Calculated properties

Compound; Symmetry; System; Theory; Remark; Result
amorphous mixed oxide of indium, gallium and zinc in the atomic proportions 4:2:3; -; "In atom (bonded to 6 O; to 5 O without the defect; 2.79 Å from the defect) at interstitial H (charge -1; as a hydroxyl; nearest metals Zn at 2.4 Å, In at 2.7 Å, In at 2.8 Å, In at 2.8 Å and Ga at 3.4 Å)"; LAK on r2SCAN geometries; "such values missed their lab check, which had only other elements; a learned potential made the glass; it may ionize in a larger cell; metals trap two of the electrons, and in HSE06 such forms are almost never as stable as charge +1; includes a lasting rearrangement of the glass"; quadrupole coupling C_Q of ¹¹⁵In -279 MHz
aminated monoclinic HfO2(001) (bridging NH2: 3.8 nm⁻², bridging OH: 3.8 nm⁻²); -; "surface Hf atom (bonded to 6 O, and to F of the adsorbate; 1.6 Å below the adsorbate-free surface's top heavy atom) beside reacted F2 (split into F (on N) and F (on Hf)), adsorbate coverage of 0.95 per nm²"; PBEsol ΔSCF on r2SCAN+rVV10 geometries; "its lab check passed, but had no case like this; the surface is metastable, as it has a lower form; its calibration, in a metal, may not carry over; other products may be lower; less sure for a transition metal in a compound"; core-level Hf 4f7/2 binding energy (from the vacuum level of the adsorbate-free surface, calibrated to one measured line) 20.62 eV
AlFI_ads → AlI_ads + F_ads on aluminum-terminated NiAl(100); -; -; RPBE//rev-vdW-DF2; this method puts whole depositions too far uphill; reaction energy (each species adsorbed separately) -0.66 eV
monoclinic ZrO2; P21/c; Mg on Zr's site next to Ti on Zr's site, charge -1, spin 1/2, about C1 symmetry, nucleus: O with 3 Zr at 2.06 to 2.22 Å, 2.62 Å from the atom with the most spin; r2SCAN on HSE06 geometries; this charge is never the stable one; net spin on the atom (in its Voronoi cell) 0.085 electrons
α-SnO; -; (H_i + Na_Sn) complex, charge 0, atom: Na with 4 O at 2.23 to 2.44 Å and 1 H at 2.34 Å, part of the defect; HSE06 ΔSCF on r2SCAN geometries; such values missed their lab check, which had only other elements; core-level Na 1s binding-energy shift (relative to Na on Sn's site at charge -1) 0.31 eV
bare Ir(111); -; band of the symmetric Ru-C stretch of CH bonded to two C and Ru (one mode per cell) at the reacting site after the step RuCp2 → Ru(C5H5)* + C5H5*, 1.0 nm² cell; rev-vdW-DF2; "not checked against measurements; the product may have lower forms"; infrared intensity (per cell, field normal to the surface) 1.1 km/mol
amorphous In-Zn oxide (In:Zn = 5:1); -; "O atom (bonded to 4 In; to 3 In without the defect; 3.90 Å from the defect) at an O vacancy (charge +2; the missing O was bonded to 3 In and 1 Zn; nearest metals Zn at 1.3 Å, In at 2.3 Å, In at 2.4 Å, In at 2.9 Å and Zn at 3.2 Å)"; LAK on r2SCAN geometries; "such values missed their lab check; a learned potential made the glass; includes a lasting rearrangement of the glass; the sign means little, as η is near 1"; quadrupole coupling C_Q of ¹⁷O 2.19 MHz
ZrSiO4; I41/amd, #141; Be_Si center, each chemical potential set to the energy per atom of the pure element; rev-vdW-DF2 with HSE06 band edges; not checked against measurements; "formation energy with Fermi level in mid gap 2.34 eV; most stable charge with Fermi level in mid gap -2 e"
amorphous Ga-Zn-O with Ga:Zn = 1:1; -; "O atom (bonded to 4 Zn; 3.20 Å from the defect) at an O vacancy (charge 0; the missing O was bonded to 2 Ga and 1 Zn; nearest metals Ga at 1.6 Å, Zn at 1.7 Å, Ga at 2.8 Å, Zn at 3.0 Å and Ga at 3.2 Å)"; DFT (r2SCAN); "such values missed their lab check; a learned potential made the glass"; "quadrupole coupling C_Q of ¹⁷O -3.89 MHz; field-gradient asymmetry η 0.64"
solid Ba(C11H14F6NO3)2 (C11H14F6NO3 has SMILES CCOCCOCCN=C(C=C([O-])C(F)(F)F)C(F)(F)F); -; molecular crystal, space group P21, 4 formula units per primitive cell; rev-vdW-DF2; -; "mean Ba-O bond length 2.772 Å; mean Ba-N bond length 2.955 Å; shortest intermolecular C-H contact 2.54 Å; shortest intermolecular F-H contact 2.25 Å; shortest intermolecular F-F contact 2.63 Å; shortest intermolecular Ba-C contact 4.06 Å"
OH-terminated amorphous Ta2O5 (4.7 OH nm⁻²); -; C atom (bonded to 3 H and C) of intact adsorbed acetic acid, adsorbate coverage of 0.79 per nm²; r2SCAN+rVV10; "one small patch, and a learned potential made the glass; the surface is metastable, as it has a lower form; at best metastable, as a reacted form is lower"; "shortest bond length C-H 1.09 Å; longest bond length C-H 1.10 Å; bond length C-C 1.49 Å; height above the adsorbate-free surface's top heavy atom -0.8 Å"
Al2O3 on Al0.25Ga0.75N(0001); -; "O atom (bonded to 2 Al at 1.82 to 1.83 Å and 1 Ga at 1.95 Å; 2.5 Å from the defect's centre; 1.0 Å into the amorphous Al2O3 from the interface at the Ga face (0001) of Al0.25Ga0.75N) at an O vacancy (charge +1; spin moment 1 μB; 3.0 Å into the amorphous Al2O3 from the interface at the Ga face (0001) of Al0.25Ga0.75N) in a stack"; HSE06 ΔSCF; "atoms' shifts narrowly missed their lab check; one small model of the interface; the glass has partly ordered; the mean of any spin-split line"; core-level O 1s binding-energy shift (relative to the same atom without the defect) 0.49 eV
H-terminated diamond(111) surface, one H atom per outermost C atom; -; "N atom (in C6H18HfN3; bonded to 2 C and Hf; one of 3 alike) of the adsorbed product of the step C-H* + Hf(NMe2)4 → C-Hf(NMe2)3* + HNMe2, adsorbate coverage of 1.14 per nm²"; r2SCAN ΔSCF on r2SCAN+rVV10 geometries; "its lab check passed, but had no case like this; the product may have lower forms"; core-level N 1s binding energy (from the vacuum level of the adsorbate-free surface, calibrated to one measured line) 402.51 eV
Ti2N; P42/mnm, #136; interstitial P diffusion, parallel to [001], the direction of highest diffusivity, in P2 gas at 1 bar, treated as a dilute solid solution with no compound phases, at equilibrium P replaces one N and pushes it off its site; PBEsol + harmonic transition-state theory on rescaled r2SCAN geometries and vibrations; "not checked against measurements; the lowest interstitial has a host atom off its site, which may take a high barrier to reach; in the undisturbed crystal it would dissolve less, bind to vacancies more strongly and perhaps move faster; one saddle of the network is mostly a move of host atoms, with an assumed prefactor; a lower path may have been missed; reaching this path from the most stable site may cost more; beyond the dilute limit, so only a formal value"; "log10 of the permeability in atoms/(m s) (100 °C) 15.4; log10 of the permeability in atoms/(m s) (400 °C) 15.8"
cubic CdS; F-43m, #216; Pb_Cd center; hybrid DFT (HSE06); -; "zero phonon line (electron capture at charge +1) 1.22 eV; relaxation energy (electron capture at charge +1) 0.51 eV; mean phonon energy (electron capture at charge +1) 34 meV; lower bound on the Huang Rhys factor (electron capture at charge +1) 14.9; classical barrier to nonradiative capture (electron capture at charge +1) 0.25 eV; emission peak if radiative (electron capture at charge +1) 0.71 eV"
F-terminated Si(100)-(2×1) (one F per dimer atom); -; "etch step (*Si)2SiF2 + Cl2(g) → (*Si)SiClF2 + *SiCl (Cl2 breaking the Si-Si back bond; once the site has reacted with 1 F2), cell area 1.18 nm²"; transition-state theory on r2SCAN+rVV10; "this method missed its lab check on barriers; a lower path may exist; for an etchant aimed at that atom, though a free one may go elsewhere"; "log10 of the rate of crossing the barrier in s⁻¹ (from the gas at 1 Torr, per free site, 25 °C) -3.7; log10 of the rate of crossing the barrier in s⁻¹ (from the gas at 1 Torr, per free site, 250 °C) -1.1; log10 of the rate of crossing the barrier in s⁻¹ (from the gas at 1 Torr, per free site, 600 °C) 0.5; log10 of the rate constant of crossing the barrier in s⁻¹ (from the adsorbed state, 25 °C) 2.4; log10 of the rate constant of crossing the barrier in s⁻¹ (from the adsorbed state, 250 °C) 6.4; log10 of the rate constant of crossing the barrier in s⁻¹ (from the adsorbed state, 600 °C) 8.6"
amorphous mixed oxide of indium, gallium and zinc in the atomic proportions 1:3:2; -; "O atom (bonded to 1 In, 1 Ga and 2 Zn; 3.81 Å from the defect) at an O vacancy (charge 0; the missing O was bonded to 1 Ga and 3 Zn; nearest metals Zn at 1.2 Å, Ga at 1.4 Å, Zn at 3.0 Å, Zn at 3.2 Å and Ga at 3.2 Å)"; LAK on r2SCAN geometries; "such values missed their lab check; a learned potential made the glass; includes a lasting rearrangement of the glass"; quadrupole coupling C_Q of ¹⁷O -1.82 MHz
one Ga atom on free-standing monolayer 1H-MoSe2 with a vacancy of one Mo and three of its Se neighbours (cut from the upper face); -; -; HSE06+rVV10 on r2SCAN+rVV10 geometries; "not checked against measurements; a trap on the path costs more to leave; from below, a trap on the path costs more to leave; leaving the opening costs more"; "barrier to pass through the sheet from where it lands (from above) 0.21 eV; barrier to pass through the sheet from where it lands (from below) 0.12 eV"
interstitial O atom near the interface of SiO2 with GaN(1-100); -; 0.5 Å into the amorphous SiO2 from interface 1, bonded to 2 Si at charge 0, Fermi level at the VBM of GaN, against O2 molecules; hybrid DFT (HSE06); "one site in one model; the defect moves or rebonds away from this site; not checked against measurements"; formation energy (charge 0) -1.37 eV
pristine Mo(110) slab; -; band of the Mo-O stretch of O bonded to C and Mo (one mode per cell) at the reacting site after the step W(CO)6 → W(CO)5* + CO*, 1.1 nm² surface cell; r2SCAN+rVV10; "not checked against measurements; the product may have lower forms"; infrared intensity (per cell, field normal to the surface) 1.7 km/mol
amorphous mixed oxide of indium, gallium and zinc in the atomic proportions 3:2:1; -; "O atom (of a hydroxyl; neighbours Ga at 1.96 Å (which has 5 O), In at 2.21 Å (5 O), In at 2.46 Å (6 O); H at 0.974 Å; 0.97 Å from the defect) at an O vacancy holding two H (charge +2; as one H on metal and a hydroxyl; the missing O was bonded to 2 In and 2 Ga; nearest metals Ga at 1.7 Å, In at 2.3 Å, In at 2.4 Å, Ga at 2.6 Å and In at 3.5 Å)"; HSE06 on r2SCAN geometries; "such values missed their lab check; a learned potential made the glass; the sign means little, as η is near 1"; "quadrupole coupling C_Q of ¹⁷O -5.94 MHz; field-gradient asymmetry η 0.91"
reaction 3 Mo(N(CH3)2)4(g) + SiHCl3(g) → Mo3Si(s) + 12 CH3NCH2(g) + 5 H2(g) + 3 HCl(g); -; -; ωB97M-V with measured sublimation enthalpies and rev-vdW-DF2's formation energy of the solid; this method missed its lab check; reaction enthalpy at 298 K 6.69 eV
wurtzite GaN; P63mc; P on N's site next to interstitial Be, charge +1, spin 1/2, about Cs symmetry, nucleus: N with 4 Ga at 1.93 to 1.95 Å, 2.89 Å from the atom with the most spin; PBEsol on HSE06 geometries; this charge is never the stable one; "isotropic ¹⁴N hyperfine coupling a 44.8 MHz; axial ¹⁴N hyperfine coupling b (A∥ = a + 2b) 2.18 MHz; quadrupole coupling eQVzz/h of ¹⁴N 0.06 MHz; net spin on the atom (in its Voronoi cell) 0.060 electrons"
TiAl; P4/mmm, #123; interstitial Cl diffusion, least favorable direction for diffusion, contained in the (001) plane; PBEsol + harmonic transition-state theory on rescaled r2SCAN geometries and vibrations; "not checked against measurements; run without spin, though r2SCAN would give the crystal moments; most of the impurity would be trapped at vacancies, so a measured diffusivity would be lower"; "log10 of the diffusivity in m²/s (100 °C) -29.2; log10 of the diffusivity in m²/s (400 °C) -18.9; log10 of the diffusivity in m²/s (800 °C) -14.1; activation energy of diffusion (Arrhenius slope at 400 °C) 1.71 eV; log10 of the diffusion prefactor D0 in m²/s (400 °C) -6.1"
bare Ge(100), with buckled dimers (p(2×2)); -; "C atom (in CH3; bonded to 3 H, and to Ge of the surface) of the adsorbed product of the step AlMe2(OiPr) → AlMe(OiPr)* + Me*, coverage 0.78 per nm²"; HSE06 ΔSCF on r2SCAN+rVV10 geometries; "its lab check passed, but had no case like this; the product may have lower forms"; core-level C 1s binding energy (from the vacuum level of the adsorbate-free surface, calibrated to one measured line) 288.61 eV
near-interface oxygen interstitial in a-HfO2/ML-WSe2; -; 6.8 Å into the amorphous HfO2 from interface 2, bonded to 3 Hf at charge 0, bonded to 3 Hf at charge -2, Fermi level at the VBM of monolayer WSe2, against O2 molecules; r2SCAN+rVV10; "one site in one model; its depth differs with its charge; not checked against measurements"; formation energy (charge -2) -1.72 eV
amorphous Ga-Zn-O with Ga:Zn = 2:1; -; "O atom (bonded to 3 Ga; 3.63 Å from the defect) at interstitial H (charge -1; as a hydroxyl; nearest metals Ga at 2.4 Å, Zn at 2.5 Å, Zn at 2.7 Å, Ga at 3.2 Å and Ga at 3.2 Å)"; HSE06 on r2SCAN geometries; "such values missed their lab check; a learned potential made the glass; metals trap two of the electrons"; quadrupole coupling C_Q of ¹⁷O 6.23 MHz
elementary step CH3CH2CH2* → CH3CHCH2* + H* on the Al/Cu-terminated η2-CuAl(001) surface, with cell axes ordered b < c < a; -; -; harmonic transition-state theory on r2SCAN+rVV10//rev-vdW-DF2; the same calculation in rev-vdW-DF2 missed its lab check on barriers; "log10 of the forward rate constant in s⁻¹ (200 °C) 1.4; log10 of the forward rate constant in s⁻¹ (300 °C) 3.4; log10 of the forward rate constant in s⁻¹ (400 °C) 4.9; log10 of the backward rate constant in s⁻¹ (300 °C, per site at unit coverages) 5.8"
O interstitial near the interfaces of Hf0.5Zr0.5O2 on SiO2 on Si(001); -; 1.5 Å into the amorphous SiO2 from interface 2, the first interface of SiO2 with Hf0.5Zr0.5O2, bonded to 1 O + 1 Si at charge 0, bonded to 2 Si at charge -2; hybrid DFT (HSE06); "one site in one model; the defect moves or rebonds away from this site; its depth differs with its charge; this method missed its lab check"; isotropic O-17 hyperfine coupling of the atom with the most spin (charge state -1) -37.4 MHz
amorphous mixed oxide of indium, gallium and zinc in the atomic proportions 5:1:3; -; "O atom (bonded to 3 In; 3.43 Å from the defect) at an O vacancy holding two H (charge +2; as one H on metal and a hydroxyl; the missing O was bonded to 2 In, 1 Ga and 1 Zn; nearest metals In at 2.2 Å, Zn at 2.2 Å, In at 2.3 Å, Ga at 2.3 Å and In at 3.4 Å)"; DFT (r2SCAN); "such values missed their lab check; a learned potential made the glass"; "quadrupole coupling C_Q of ¹⁷O 4.17 MHz; field-gradient asymmetry η 0.27"
cubic Y2O3; Ia-3; Hf on Y's site next to a vacancy of O, charge 0, spin 1/2, on the Y site with 6 O at a mean 2.28 Å, about C1 symmetry, nucleus: Y with 5 O at 2.27 to 2.34 Å, 3.92 Å from the atom with the most spin; r2SCAN on HSE06 geometries; -; net spin on the atom (in its Voronoi cell) 0.204 electrons
the aqueous cleavage of the Si-O bond of Si(CH2OH)(OH)2-OSiH3 (a cluster model of a low-k film or a silane's monolayer) by HF; -; 3 further explicit waters, etchant at 1 mol/L, associative path; ωB97M-V/C-PCM//B3LYP-D4; "this method missed its lab check; the change with temperature is unreliable"; log10 of the Eyring rate per bond in s⁻¹ (80 °C, 1 mol/L of etchant) 1.7